Computed values

crystal, symmetry, case, theory, remark, mean electron mass [electron masses]
Al6As5Sb, Cm, -, PBEsol, -, 0.14
KNaH2Te2, Pm, -, revPBE, -, 0.31
BN, Fmm2, -, LDA, -, 0.46
MoWSSe3, P3m1, uniaxial [0001] strain of +3%, LDA, doubtful, 0.60
Zr3SiO8, Pmm2, in the Zr3TiO8 lattice, revPBE, -, 0.55
Sn3GeO4, Cm, -, rev-vdW-DF2, -, 0.34
CdSnO3, C2/m, -, LDA, -, 0.19
K5LiS6, Amm2, -, r2SCAN, -, 0.56